{"compound": "monoclinic hafnium(IV) oxide", "system": "strontium–tantalum defect pair (Sr_Hf–Ta_Hf), charge -2, spin 1/2, about C1 symmetry, nucleus: Sr with 7 O at 2.28 to 2.47 Å, part of the defect, 3.32 Å from the atom with the most spin", "method": "HSE06", "⁸⁷Sr quadrupolar coupling constant CQ [MHz]": 41.1, "asymmetry parameter of the electric-field-gradient (EFG) tensor": 0.74, "site spin magnetisation (Voronoi-cell integration) [electrons]": 0.001}